Simulation summary

According to r²SCAN, strontium gallium sulfide (SrGa2S4) (space group I422) has an elastic constant (C11) of 59.2 GPa, an elastic constant (C12) of 23.6 GPa, an elastic constant (C13) of 18.7 GPa, an elastic constant (C33) of 122 GPa, an elastic constant (C44) of 23.8 GPa and an elastic constant (C66) of 20.3 GPa.
According to r2SCAN+rVV10, C18H16N2 (space group P-1) has an elastic constant (C45) of 0.4 GPa, an elastic constant (C46) of -3.4 GPa and an elastic constant (C56) of 3.6 GPa.
According to r2SCAN+U, Ca2TiVO6 (space group P2_1/c) has an elastic constant (C11) of 314 GPa, an elastic constant (C12) of 141 GPa, an elastic constant (C13) of 112 GPa, an elastic constant (C22) of 318 GPa, an elastic constant (C23) of 117 GPa and an elastic constant (C33) of 339 GPa.
According to r²SCAN, Ta2NbMn9 (space group P1) has an elastic constant (C24) of 1.5 GPa, an elastic constant (C25) of -0.4 GPa, an elastic constant (C26) of 10.4 GPa, an elastic constant (C34) of 3.4 GPa, an elastic constant (C35) of 1.3 GPa and an elastic constant (C36) of 0.0 GPa.
At the r²SCAN level, MgZnPdO4 (space group Imma) shows an elastic constant (C11) of 235 GPa, an elastic constant (C12) of 91.4 GPa, an elastic constant (C13) of 122 GPa, an elastic constant (C22) of 317 GPa, an elastic constant (C23) of 132 GPa and an elastic constant (C33) of 217 GPa.
At the r²SCAN level, Fe13Ge2 (space group P-1) shows an elastic constant (C44) of 112 GPa, an elastic constant (C55) of 89.2 GPa, an elastic constant (C66) of 88.4 GPa, an elastic constant (C14) of 4.3 GPa, an elastic constant (C15) of 23.6 GPa and an elastic constant (C16) of -42.3 GPa.
According to r²SCAN, tricalcium divanadate (Ca3V2O8) (space group R-3m) (remark: elastically unstable) has an elastic constant (C11) of 136 GPa, an elastic constant (C12) of 59.9 GPa, an elastic constant (C13) of 84.5 GPa, an elastic constant (C33) of 256 GPa, an elastic constant (C44) of -17.2 GPa and an elastic constant (C14) of 12.6 GPa.
According to r²SCAN, Ti5TaC3 (space group C2/m) has an elastic constant (C44) of 103 GPa, an elastic constant (C55) of 153 GPa, an elastic constant (C66) of 97.9 GPa, an elastic constant (C15) of -9.9 GPa, an elastic constant (C25) of 9.9 GPa and an elastic constant (C35) of -1.5 GPa.
At the r2SCAN+rVV10 level, SnAs3Te6 (space group P2_1/m) shows an elastic constant (C46) of 6.8 GPa.
According to r2SCAN+rVV10, C16H17N (space group P2_1) has an elastic constant (C11) of 13.5 GPa, an elastic constant (C12) of 8.5 GPa, an elastic constant (C13) of 6.7 GPa, an elastic constant (C22) of 12.8 GPa, an elastic constant (C23) of 5.4 GPa and an elastic constant (C33) of 24.5 GPa.
According to r²SCAN, Zr2AlSe (space group Cmcm) has an elastic constant (C44) of 39.7 GPa, an elastic constant (C55) of 120 GPa and an elastic constant (C66) of 45.2 GPa.
At the r2SCAN+U level, Pb8Ti8O23 (space group Pm) shows an elastic constant (C11) of 153 GPa, an elastic constant (C12) of 79.6 GPa, an elastic constant (C13) of 45.3 GPa, an elastic constant (C22) of 209 GPa, an elastic constant (C23) of 83.7 GPa and an elastic constant (C33) of 177 GPa.
According to r²SCAN, SrMgZn3 (space group P4_2/mmc) has an elastic constant (C11) of 54.4 GPa, an elastic constant (C12) of 40.4 GPa, an elastic constant (C13) of 42.4 GPa, an elastic constant (C33) of 61.8 GPa, an elastic constant (C44) of 35.2 GPa and an elastic constant (C66) of 27.9 GPa.
According to r²SCAN, MgAuAl (space group Pnma) has an elastic constant (C11) of 114 GPa, an elastic constant (C12) of 75.2 GPa, an elastic constant (C13) of 66.6 GPa, an elastic constant (C22) of 126 GPa, an elastic constant (C23) of 92.8 GPa and an elastic constant (C33) of 148 GPa.
At the r²SCAN level, Ti2WGe6 (space group C222) shows an elastic constant (C11) of 287 GPa, an elastic constant (C12) of 57.9 GPa, an elastic constant (C13) of 67.3 GPa, an elastic constant (C22) of 287 GPa, an elastic constant (C23) of 62.4 GPa and an elastic constant (C33) of 375 GPa.
At the r²SCAN level, La4IrGe2 (space group C2/m) shows an elastic constant (C46) of -3.8 GPa.
At the r2SCAN+U level, CrVMoO7 (space group P-1) shows an elastic constant (C45) of -4.1 GPa, an elastic constant (C46) of 5.1 GPa and an elastic constant (C56) of 0.3 GPa.
At the r2SCAN+U level, dimanganese trisulfate (Mn2(SO4)3) (space group P2_1/c) shows an elastic constant (C11) of 86.8 GPa, an elastic constant (C12) of 46.6 GPa, an elastic constant (C13) of 26.2 GPa, an elastic constant (C22) of 137 GPa, an elastic constant (C23) of 41.4 GPa and an elastic constant (C33) of 101 GPa.
According to r²SCAN, Ca2Ru2GeSi (space group P4mm) has an elastic constant (C11) of 172 GPa, an elastic constant (C12) of 54.6 GPa, an elastic constant (C13) of 43.0 GPa, an elastic constant (C33) of 76.8 GPa, an elastic constant (C44) of 34.3 GPa and an elastic constant (C66) of 83.3 GPa.
At the r²SCAN level, Bi3ScO6 (space group P2_1/c) shows an elastic constant (C11) of 203 GPa, an elastic constant (C12) of 93.1 GPa, an elastic constant (C13) of 96.2 GPa, an elastic constant (C22) of 215 GPa, an elastic constant (C23) of 85.4 GPa and an elastic constant (C33) of 184 GPa.
At the r²SCAN level, NbMnNi4 (space group C2/m) shows an elastic constant (C44) of 129 GPa, an elastic constant (C55) of 72.0 GPa, an elastic constant (C66) of 114 GPa, an elastic constant (C15) of 21.0 GPa, an elastic constant (C25) of -8.8 GPa and an elastic constant (C35) of 2.8 GPa.
At the r²SCAN level, Cu5AgZn2 (space group Amm2) shows an elastic constant (C11) of 241 GPa, an elastic constant (C12) of 89.4 GPa, an elastic constant (C13) of 92.2 GPa, an elastic constant (C22) of 208 GPa, an elastic constant (C23) of 122 GPa and an elastic constant (C33) of 199 GPa.
At the r²SCAN level, CaAu6Ge2 (space group P4/mmm) shows an elastic constant (C11) of 136 GPa, an elastic constant (C12) of 67.2 GPa, an elastic constant (C13) of 105 GPa, an elastic constant (C33) of 140 GPa, an elastic constant (C44) of 27.4 GPa and an elastic constant (C66) of 0.6 GPa.
According to r²SCAN, WFeGe (space group F-43m) has an elastic constant (C11) of 391 GPa, an elastic constant (C12) of 157 GPa and an elastic constant (C44) of 120 GPa.
According to r2SCAN+rVV10, C15H10N4 (space group P-1) has an elastic constant (C44) of 2.3 GPa, an elastic constant (C55) of 6.1 GPa, an elastic constant (C66) of 2.1 GPa, an elastic constant (C14) of 0.7 GPa, an elastic constant (C15) of -0.5 GPa and an elastic constant (C16) of -0.4 GPa.
According to r2SCAN+U, SrMn(PO4)2 (space group C2/m) has an elastic constant (C44) of 61.2 GPa, an elastic constant (C55) of 49.6 GPa, an elastic constant (C66) of 63.0 GPa, an elastic constant (C15) of -20.0 GPa, an elastic constant (C25) of -20.6 GPa and an elastic constant (C35) of -14.8 GPa.
According to r²SCAN, LiBaZr2F11 (space group I4/m) has an elastic constant (C16) of -28.1 GPa.
At the r2SCAN+rVV10 level, C6H16Cl4N2Pb (space group P2_1/c) shows an elastic constant (C11) of 25.3 GPa, an elastic constant (C12) of 11.6 GPa, an elastic constant (C13) of 13.0 GPa, an elastic constant (C22) of 21.6 GPa, an elastic constant (C23) of 14.4 GPa and an elastic constant (C33) of 29.3 GPa.
According to r2SCAN+rVV10, C11H6AgNO4 (space group P-1) has an elastic constant (C11) of 21.6 GPa, an elastic constant (C12) of 19.9 GPa, an elastic constant (C13) of 10.2 GPa, an elastic constant (C22) of 55.0 GPa, an elastic constant (C23) of 21.5 GPa and an elastic constant (C33) of 55.8 GPa.
According to r²SCAN, SrNiIrB2 (space group I-4m2) has an elastic constant (C11) of 240 GPa, an elastic constant (C12) of 74.8 GPa, an elastic constant (C13) of 51.2 GPa, an elastic constant (C33) of 136 GPa, an elastic constant (C44) of 51.9 GPa and an elastic constant (C66) of 132 GPa.
At the r²SCAN level, MgAg6Al5 (space group Cmmm) shows an elastic constant (C11) of 139 GPa, an elastic constant (C12) of 70.1 GPa, an elastic constant (C13) of 84.6 GPa, an elastic constant (C22) of 138 GPa, an elastic constant (C23) of 84.0 GPa and an elastic constant (C33) of 101 GPa.
According to r2SCAN+rVV10, La6SbAs2Te3 (space group C2/m) has an elastic constant (C11) of 142 GPa, an elastic constant (C12) of 19.8 GPa, an elastic constant (C13) of 25.4 GPa, an elastic constant (C22) of 108 GPa, an elastic constant (C23) of 62.1 GPa and an elastic constant (C33) of 101 GPa.